Computed values

Sn$_2$In$_2$O$_7$ [Fd$\bar{3}$m] | rev-vdW-DF2 | calculated lowest direct bandgap: 0.569 eV